Calculated properties

[DFT-r2SCAN] sulvanite-type Cu3NbSe4: ρ_calc = 5.49 g/cc, formation energy ΔE_cp relative to the most competing phases = -95 meV/atom, cohesive energy of the solid = 4.14 eV per atom
[DFT-r2SCAN] Ba2MoO4 in No. 139: equilibrium crystal shape (ECS) elongation = 1, flatness of the equilibrium crystal shape = 1.77, Wulff area fraction of the main facet family = 48 %, area-weighted mean surface energy from the Wulff construction = 0.789 J/m², formation energy of a 5 nm nanoparticle = -2.594 eV per atom, sphericity of the Wulff shape = 0.83
[DFT-r2SCAN] In2Ge2O7 in No. 227 (remark: no self-trapped carrier was found): energy gain on self-trapping of an excess electron = 0.00 eV
[r2SCAN+U (on a learned potential's structures, which DFT didn't relax again where its forces were small, with any size correction from that potential's own relaxations)] Ca2Mn3O8 in No. 12: interstitial H migration barrier along the lowest-energy path = 0.885 eV
[DFT-r2SCAN] (301) Na2ZnSiS4 surface in No. 82: surface energy per unit area = 0.5 J/m²
[the study of a defect (r2SCAN, against HSE06's band edges, with one trapped carrier's self-interaction removed)] Li5TaO5 in No. 12, point defect Ge(Ta): mid-gap defect formation energy in the most favourable chemical-potential limit = 0.38 eV
[DFT-HSE06] LuYO2(O2) in Cm: theoretical E_g^dir = 5.90 eV, theoretical band gap with SOC = 5.84 eV
[DFT-r2SCAN] ScInTe2 in R-3m: ρ_calc = 5.59 g/cc, formation energy ΔE_cp relative to the most competing phases = 25 meV/atom, cohesive energy of the solid = 3.74 eV per atom, density of states at the Fermi energy = 0.10 per eV per atom
[r2SCAN0] Ba16YZr7O32 in No. 123 (remark: the magnetic order is undecided): net magnetization = 0.0 μB/atom
[DFT-r2SCAN] Ti3SnN in No. 63: ρ_calc = 6.14 g/cc, formation energy ΔE_cp relative to the most competing phases = -32 meV/atom, cohesive energy of the solid = 5.50 eV per atom, density of states at the Fermi energy = 0.62 per eV per atom
[an optimally tuned hybrid (PBE-based)] alpha-BaCu2Se2: optimally tuned α_SR = 31.7 %, spread of the WF selected for tuning = 2.78 Å²
[G0W0@r2SCAN, with the vacuum from r2SCAN] (101) Hf7ZrO16 surface in No. 119 (remark: about 0.6 eV more on a face of like energy): one-shot GW electron affinity at the most stable facet = 2.00 eV, G0W0 ionization potential of the most stable surface = 8.68 eV
[DFT (LDA)] Tc3NiP4 in Pm: ρ_calc = 7.75 g/cc, formation energy ΔE_cp relative to the most competing phases = -26 meV/atom, density of states at the Fermi energy = 0.29 per eV per atom
[DFT-HSE06] LiU3O8 in Amm2: theoretical VBM–CBM gap = 3.5 eV
[r2SCAN+rVV10] (10-3) TiTe3 surface in No. 11 (remark: perhaps lowered by a distortion): surface energy per unit area = 0.3 J/m²
[DFT-r2SCAN] SrMg2V2O8 in No. 110: net magnetization = 0.0 μB/atom
[DFT-r2SCAN] (100) Cu2CdSnTeSe3 surface in No. 8: surface energy per unit area = 0.4 J/m²
[DFT-r2SCAN] GdMnO4 in No. 141: shear modulus G = 47 GPa, E-modulus = 125 GPa
[DFT-r2SCAN] CuGeSbSe in No. 160: enthalpy of formation = -0.1 eV per atom
[band alignment (HSE06, as a correction to r2SCAN+rVV10)] Hg2CdO2(SO4) in No. 2, (001) face: HSE06 driving force for photocatalytic H₂ evolution at pH 7 = -0.10 eV, E(O₂/H₂O) − E_V (HSE06, pH 7) = 1.94 eV, minimum HSE06 band-edge margin of the lowest-energy surface for straddling the water redox potentials at neutral pH = -0.10 eV
[r2SCAN+rVV10] LiHg12 in No. 204: shear modulus G = 4 GPa, E-modulus = 13 GPa
[r2SCAN+rVV10] (100) Sr3Zr2O7 surface in No. 139: surface energy per unit area = 1.2 J/m²
[r2SCAN+rVV10] Dy2NiSb4 in No. 115 (remark: 4f levels left out): theoretical VBM–CBM gap = 0.0 eV
[DFT-r2SCAN] CaGeO3 wollastonite: ρ_calc = 3.67 g/cc, formation energy ΔE_cp relative to the most competing phases = 16 meV/atom, cohesive energy of the solid = 5.39 eV per atom [experiment: density 3.75 g/cm³ (wollastonite type)]